Calculated properties

crystal; symmetry; case; theory; remark; relative energy vs. the P4mm ordering with 9% heteroatomic pairs [meV/atom]
tetragonal Co2PtNi2Al5; No. 99; P4mm order with 27% unlike pairs; mBEEF; doubtful: it includes the strain energy of another functional's geometry; 4.273